{"compound": "Au on Mo's site in amorphous MoN", "system": "mean over sites", "method": "PBEsol on r²SCAN geometries", "remark": "not checked against measurements; a learned potential made the glass; other atoms move most in some hops; some hops end in hardly any well; sites were chosen for an easy hop of the host's atom", "energy barrier for hopping into an adjacent Mo vacancy [eV]": 0.39}
{"compound": "Sn atom occupying an Mo site in amorphous Mo2C", "system": "avg. over sites", "method": "r2SCAN", "remark": "not checked against measurements; a learned potential made the glass; only 2 sites gave a value; sites were chosen for an easy hop of the host's atom", "energy barrier for hopping into an adjacent Mo vacancy [eV]": 0.60}